Computed values

With LDA+U, we obtain for MgCo2O3 [P3m1] (remark: not the ground state) a maximum site-projected spin moment of 2.676 μB. With LDA, we obtain for Zn₂AsBr [R3m, no. 160] (uniaxially strained by +1.5% along [112̄0]) an energy relative to the unstrained structure of 0.904 meV/atom and a uniaxial tensile stress (negative in compression) of 0.916 GPa. With PBEsol, we obtain for scandium orthotantalate [Pmn2₁, no. 31] a volume per atom of 19.3 Å³ per atom. Calculations on spinel VMg₂O₄ (spins antiparallel between neighbouring (001) planes) with PBEsol yield a magnetic moment of 0.00 μB/atom. With PBEsol, we obtain for Al₄CuMgO₈ [F4̄3m, no. 216] (uniaxially strained by -1% along [001]) a maximum site-projected spin moment of 0.609 μB, an energy relative to the unstrained structure of 0.292 meV/atom and a uniaxial tensile stress (negative in compression) of -0.974 GPa. With PBE, we obtain for Al₂ScYN₄ [Pmm2, no. 25] (under biaxial strain of -0.75% in the (100) plane) a lattice parameter along the a axis of 3.089 Å, a length of lattice vector b of 4.557 Å, a lattice parameter c of 6.143 Å, a crystal density of 4.683 g/cm³, a ⟨dNN⟩ of 2.109 Å and a distance from aluminum to the closest atom in its first coordination shell of 2.031 Å. Calculations on CdPb₄SeTe₄ [R3m, no. 160] with PET-OMat-S (machine-learned potential) yield a single-crystal elastic constant C44 of 16.58 GPa, a ν_VRH of 0.380, an isotropic aggregate VP of 2.537 km s⁻¹, a S-wave velocity of the polycrystalline material of 1.115 km s⁻¹ and a Debye temperature from elastic wave velocities of 116.9 K. With LDA, we obtain for SnFe₄Ti₂C [P4/mmm, no. 123] (external pressure of 10 GPa) (remark: without LO-TO splitting) a highest phonon wavenumber at q = 0 (without LO–TO splitting) of 390 1/cm.